Calculated properties

scalar-relativistic MP2 predicts that a free pair of neutral argon and molybdenum atoms (lowest potential curve found, separated-atom asymptote set to zero) (remark: not checked against measurements) has an interaction energy ΔE_int at 0.35 Å of 3760.8 eV, an interaction energy ΔE_int at 0.4 Å of 2623.9 eV, an interaction energy ΔE_int at 0.45 Å of 1870.9 eV, an interaction energy ΔE_int at 0.5 Å of 1377.2 eV, an interaction energy ΔE_int at 0.6 Å of 800.4 eV and an interaction energy ΔE_int at 0.7 Å of 492.8 eV. r²SCAN predicts that AlN (wurtzite), In content 8.33% of cation sites ((0001)-oriented film at +2% biaxial strain, single Al₄₄In₄N₄₈ special quasirandom structure) (remark: the same calculation in r2SCAN+rVV10 missed its lab check) has an ε∞ (E ⊥ c) of 4.44 and an ε∞ (E ∥ c) of 4.58. ωB97X-D3(BJ) gives gaseous Mn(OH)(CO)3⁺ (sextet, cation of: tricarbonyl(hydroxo)manganese) a minimum Hirshfeld spin population on a single CO ligand of 0.08 and a highest Hirshfeld spin population on one carbonyl ligand of 0.09. scalar-relativistic r2SCAN gives an isolated pair of neutral Cu and As atoms (lowest electronic state found, relative to the separate atoms) (remark: not checked against measurements) an interaction energy ΔE_int at 2 Å of -2.137 eV. r2SCAN+rVV10 predicts that one N2 molecule in hydrogenated amorphous silicon nitride (SiN:H) with 20% H (modelled as Si44N62H26) (at one cell's bottleneck, in a ring of 6 Si and 6 N atoms, centred 1.07 Å from the nearest atom of the undisturbed glass, closest contact N to H 2.14 Å, at the transition state) (remark: the glass is a bond-switching model; for the intact gas, which may also react with the glass) has a q_Bader(molecule) of -0.14 e, an internuclear distance of the molecule's bond of 1.122 Å, a maximum atomic displacement of the glass of 1.49 Å and an energy cost of deforming the glass of 1.52 eV. r2SCAN with HSE06 band edges predicts that Br on N's site in beta-Si3N4 in P63/m (on the 2c site with 3 Si neighbours at a mean 1.73 Å) (remark: the host's gap may be too narrow) has a transition level ε(+1/+2) measured from the VBM of 2.39 eV, a transition level ε(+1/+2) measured down from the CBM of 3.38 eV, a transition level ε(0/+1) measured from the VBM of 3.16 eV and a donor ionization energy (0/+1) of 2.61 eV. DD-r2SCAN gives Na on Hf's site in monoclinic HfO2 in P21/c (net spin 1 μB at charge 0 and 0 μB at charge -1, in a metastable form at charge -1) (remark: one vibration describes it poorly; such barriers missed their lab check, and real ones can be far lower) a non-radiative electron-capture barrier by Marcus theory, starting from charge state 0 of 1.29 eV. r2SCAN+rVV10 predicts that wurtzite AlN with Sc on 33.3% of the cation sites ((0001) film at 0% biaxial strain, one quasi-random Al32Sc16N48 cell) (remark: not checked against measurements) has an open-circuit longitudinal sound velocity along the c axis of 8.83 km/s.